TiSn7O16 (space group Immm), Mo on Sn's site
functional: r²SCAN, against HSE06's band edges
donor depth below Ec: 0.55 eV
ionization energy of the deepest defect level, measured from the nearer band edge: 1.58 eV